When orthorhombic MoSb2 (Pnnm, #58) (+1.6% biaxial strain in the (001) plane) is calculated with SCAN, the density of states within about 0.2 eV of the Fermi level is 1.014 states/eV per atom. We ran DFT (LDA) on Ga2Bi2Te3 (R-3m) and found that its density of states within about 0.2 eV of the Fermi level is 0.401 states/eV per atom. When rhombohedral InGaNSb (R3m, #160) (-0.8% uniaxial strain along [0001]) is calculated with DFT-r2SCAN, the density of states within about 0.2 eV of the Fermi level is 0.182 states/eV per atom. When trigonal VPtSe4 (P-3m1, #164) is calculated with DFT (LDA), the density of states within about 0.2 eV of the Fermi level is 0.456 states/eV per atom, the spin polarisation near the Fermi level is 74.37 % and the largest spin moment on one atom is 1.262 μB. When tetragonal ZrTi2N3 (I4/mmm, #139) is calculated with DFT-PBE, the density of states within about 0.2 eV of the Fermi level is 0.391 states/eV per atom. When cubic Cr3Pb (Pm-3n, #223) is calculated with WC (remark: doubtful), the density of states within about 0.2 eV of the Fermi level is 1.059 states/eV per atom. We ran PBE+D3(BJ) on α-Sn (Fd-3m) (-1.6% uniaxial strain along [001]) and found that its density of states within about 0.2 eV of the Fermi level is 0.063 states/eV per atom, its energy relative to the unstrained cell is 1.106 meV/atom and its uniaxial stress, positive in tension is -0.613 GPa. We ran DFT-PBEsol on tetragonal LaIrGe (I41md, #109) (+1.6% uniaxial strain along [001]) and found that its density of states within about 0.2 eV of the Fermi level is 0.576 states/eV per atom, its energy relative to the unstrained cell is 1.859 meV/atom and its uniaxial stress, positive in tension is 1.210 GPa. We ran DFT-PBE on a sheet of WVS2Se2 (on the lattice of WMoS2Se2) and found that its density of states within about 0.2 eV of the Fermi level is 0.342 states/eV per atom, its spin polarisation near the Fermi level is 6.23 % and its largest spin moment on one atom is 0.475 μB. When TaMo2 (I4/mmm) is calculated with DFT (LDA), the density of states within about 0.2 eV of the Fermi level is 0.426 states/eV per atom and the mean Fermi velocity is 7.982 10⁵ m/s. When orthorhombic CaAlMn2Bi4 (Pmm2, #25) is calculated with DFT-r2SCAN (remark: doubtful), the density of states within about 0.2 eV of the Fermi level is 0.390 states/eV per atom. We ran DFT-PBEsol on AuCuCd2Pb2 (F222) and found that its density of states within about 0.2 eV of the Fermi level is 0.350 states/eV per atom. We ran DFT-PBE on orthorhombic tin monotelluride (Cmcm, #63) (remark: doubtful) and found that its density of states within about 0.2 eV of the Fermi level is 0.026 states/eV per atom. When RuPt (P-6m2) is calculated with AM05, the density of states within about 0.2 eV of the Fermi level is 1.351 states/eV per atom and the mean Fermi velocity is 3.672 10⁵ m/s. We ran DFT-r2SCAN on HgMnTe2 (P-3m1) and found that its density of states within about 0.2 eV of the Fermi level is 0.342 states/eV per atom, its mean Fermi velocity is 4.458 10⁵ m/s, its spin polarisation near the Fermi level is 67.83 % and its largest spin moment on one atom is 3.545 μB. When Co2FeAl (Fm-3m) (+1.5% uniaxial strain along [001], other dimensions held) is calculated with WC (remark: doubtful), the density of states within about 0.2 eV of the Fermi level is 0.267 states/eV per atom and the spin polarisation near the Fermi level is 66.05 %.